Computed values

## WCu (space group No. 123), neutral tungsten vacancy (V_W), 32-atom cell
DFT-PBE results
mean outward shift of the defect site's first shell of neighbours: -0.029 Å
largest shift of a host atom: 0.044 Å